Task: estimate the PET-MAD-S 1.6 (machine-learned potential) result for In2GaP3 in Cmc2_1.
Answer: volume per atom 23.8 Å³/atom

Task: estimate the DFT (PBEsol) result for Fr2CuAgTiSe4 in C222 (fixed Fr2CuAgTiTe4 cell) (remark: without LO-TO splitting).
Answer: ω_max(Γ) 315 cm^-1

Task: estimate the DFT (PBEsol) result for ordered BaZn0.5Cd0.5 in P4/mmm.
Answer: softest optical mode frequency at q = 0 (negative if unstable) 30.14 cm^-1, e-ph resistivity at 300 K (I ∥ ab) 25.11 μΩ cm, phonon-limited resistivity along the c axis at 300 K 24.22 μΩ cm, dimensionless electron–phonon coupling λ_el-ph 0.485 and mean free path of electrons at 300 K 5.993 nm

Task: estimate the HSEsol result for CaIr3B in Pm-3m.
Answer: DOS near E_F (about ±0.2 eV) 0.297 states/eV per atom